Formula & Symmetry & System & Functional & Remark & Result \\
\hline
ZnRh$_2$Nb & #139 & - & HSE & - & bulk modulus K 230 GPa \\
TaF$_4$ & #139 & biaxially strained by -3% in the (001) plane & HSE06+D3(BJ) & - & density of states N(E) averaged over approximately E$_F$ ± 0.2 eV 0.216 states/eV per atom; strain energy 30.77 meV/atom; mean in-plane stress (negative in compression) -13.38 GPa \\
Sr2CdH6 & Fm-3m & - & r²SCAN & - & volume 13.0 Å3/atom \\
VNaOBr$_3$Cl & #1 & - & rVV10 & without LO-TO splitting & ω$_{max}$(Γ) 852 cm^-1 \\